First-principles data

r²SCAN molecular dynamics run on amorphous HfO2 (6.7 OH per nm²) after substitution of Br for OH at 6.7 per nm², recoil ejection of HfBr2 from the surface, outward normal recoil of the entire HfBr2 group, E = 11.31 eV (2 Hf-O + 1 Hf-Br bonds to the substrate, Hf depth 2.07 Å from the topmost atom), 1.19 nm² lateral cell, 0 K, 1 trajectory, ejected fragment = kicked atoms + ligands carried along − any that split off (remark: may be off, as the trajectory didn't conserve energy well; a learned potential made the glass) finished: E_⊥ of the departing fragment at 23.04 fs = 9.58 eV, E_⊥ of the departing fragment at 43.92 fs = 7.65 eV, E_⊥ of the departing fragment at 67.82 fs = 7.19 eV, E_⊥ of the departing fragment at 94.31 fs = 5.19 eV, E_⊥ of the departing fragment at 124.06 fs = 4.30 eV, E_⊥ of the departing fragment at 158.27 fs = 3.80 eV